Calculated properties

With r²SCAN-D4//ωB97X-D3(BJ), we obtain for the gas-phase dissociative ionization e⁻ + InH2(NHMe) → InH2⁺ + NHMe + 2 e⁻ (remark: not checked against measurements) a thermochemical threshold at 0 K of 9.52 eV.
Calculations on the electron-induced dipolar dissociation of gaseous MoI5 into I⁻ and MoI4⁺ with ωB97M-V//ωB97X-D3(BJ) (remark: not checked against measurements) yield a thermochemical threshold at 0 K of 5.66 eV.
Calculations on a vacancy of C next to a vacancy of C in C (space group Fd-3m) (in its lowest form at each charge) with DD-r²SCAN (remark: the spin is unsure) yield a relaxation volume of the defect with charge 0 of 0.4 Å3, a lower bound over defect orientations of the formation energy change per unit tensile biaxial strain in the (001) plane, defect charge 0 of -123 meV/%, a biaxial strain coefficient of the defect formation energy ((001) plane, tensile positive), highest value over all orientations, charge state 0 of 33 meV/%, a strain derivative of the defect formation energy for uniaxial stress along [110] (tensile strain positive), charge state 0, minimum over defect orientations of -116 meV/% and a highest slope of formation energy vs. tensile strain among defect orientations, uniaxial stress along [110], charge 0 of 55 meV/%.
With LDA on r²SCAN+rVV10 geometries, we obtain for a Pca2_1 ZrO2(111) ferroelectric capacitor with Rh(111) electrodes under short-circuit boundary conditions (6 cation planes thick, fcc Rh strained to fit the film, abrupt single-domain model, polarization counted from cubic fluorite) (remark: the same calculation in r2SCAN+rVV10 missed its lab check; includes any change in the interface's bonding) an n-type SBH difference between polarization states (away from minus toward the electrode) of -0.10 eV.
With r²SCAN+rVV10//rev-vdW-DF2, we obtain for SiIOH(ads) on hex. MoSi2(10-11) (Si-term.) (remark: the same calculation in rev-vdW-DF2 missed its lab check) a formation energy relative to H2O(g), SiH4(g), HI(g) and H2(g) of -2.82 eV.
With rev-vdW-DF2, we obtain for H* on Ru(0001) with 5.0 pre-adsorbed H* per nm² (1.59 nm² cell) a net atoms-in-molecules (AIM) charge of the adsorbate of -0.25 e, a Δφ on adsorption of 0.00 eV and a highest harmonic vibrational frequency of the adsorbate of 1117 cm-1.
With optB88-vdW//rev-vdW-DF2, we obtain for the reaction Cu(acac)2* → Cu(CH3C(O)CHC(CH2)O)(acac)* + H* on Al-terminated θ-CuAl2(001) precovered with 5.5 CH3 per nm² (1.83 nm² cell, acac: acetylacetonate) (remark: the same calculation in rev-vdW-DF2 missed its lab check on clean surfaces' barriers; a bond is so stretched that an adsorbate may be little more than its pieces; the layer rearranges into a higher form than its reference, and a lower one may exist; the surface itself rearranges) an activation barrier relative to the adsorbed reactant of 1.01 eV.
With ωB97M-V/SMD//B3LYP-D4 with 12 explicit outer waters, we obtain for [Cu(NH3)2(H2O)4]²⁺(aq) (octahedral, doublet) a net IAO charge on the outer-sphere waters of 0.39 e.